Simulation summary

r2SCAN+rVV10 gives Be2As2O7 (Pm) a density of 4.17 g/cm³, an energy above competing phases of 58 meV/atom and a cohesive energy of 4.96 eV/atom. a learned potential, which relaxed it where DFT didn't gives Li4Gd2O5 (I4/mmm) a volume, as a learned potential alone relaxes it of 10.94 Å³ per atom, a formation energy, as a learned potential alone relaxes it of -2.615 eV per atom and an energy above rivals, as a learned potential alone relaxes it of 257 meV per atom.